First-principles data

We ran PBEsol Born charges on the cell's unreacted Si-H bonds (9, held in place) around the step Si-H* + SiMe3(NMe2) → Si-SiMe3* + HNMe2 on fully H-covered Si(110) surface (one terminal H per first-layer Si) (lateral cell size 1.3 nm²) (remark: not checked against measurements; the product may have lower forms; rough, from few k-points) and found that its total IR absorption intensity of these bonds' stretches in the step's product state (E-field along the surface normal) is 57 km/mol.
When the cell's unreacted Ge-H bonds (3, held in place) around the step Ge-H* + Hf(NEtMe)4 → Ge-Hf(NEtMe)3* + HNEtMe on 2×1-reconstructed (100) face of germanium with one hydrogen atom chemisorbed on every dimer atom (lateral cell size 1.3 nm²) is calculated with PBEsol Born charges (remark: not checked against measurements; rough, from few k-points), the total IR int. of their str. modes (before step, out-of-plane E-field) is 77 km/mol.
When the cell's unreacted O-H bonds (9, held in place) around the step O-H* + SiMe3(NMe2) → O-SiMe3* + HNMe2 on 4H-SiC(0001) slab with one OH adsorbed on every first-layer Si atom (lateral cell size 1.0 nm²) is calculated with PBEsol Born charges (remark: not checked against measurements; an idealized termination; rough, from few k-points), the total IR int. of their str. modes (before step, out-of-plane E-field) is 57 km/mol.
We ran PBEsol Born charges on the cell's unreacted O-H bonds (3, held in place) around the step O-H* + O-SiH3* → (O)2SiH2* + H2 (earlier: SiH3(NiPr2) binds at O-H and loses NiPr2 as HNiPr2) on amorphous SiO2 with 4.1 OH per nm² (1.5 nm² cell) (remark: not checked against measurements; one small patch, and a learned potential made the glass; rough, from few k-points) and found that its total IR int. of their str. modes (before step, out-of-plane E-field) is 64 km/mol.